DFT results

Compound	System	Method	Remark	¹⁷O quadrupole coupling C_Q (eQV_zz/h) [MHz]
amorphous InGaZnO4 of low density (4.75 g/cm³)	O atom (bonded to 2 In and 1 Ga at 1.82 to 2.22 Å) (the higher in coupling of 2 such), defect-free, quenched sample 2	r2SCAN with semicore states	such values missed their lab check; a learned potential made the glass	5.43